Simulation summary

r²SCAN+rVV10//rev-vdW-DF2 gives the elementary step Rh(CH3)(CO)2* + H* → Rh(CO)2* + CH4* on Rh(100) (remark: this method puts whole depositions too far uphill) a reaction energy (each species adsorbed separately) of 0.07 eV.
optB88-vdW//rev-vdW-DF2 gives the elementary step cyclo[C(CH2)CHCHCHCH]* + O* -> cyclo[C(CH)CHCHCHCH]* + OH* on the Ir(100) surface (remark: not checked against measurements) a reaction energy (each species adsorbed separately) of 0.19 eV.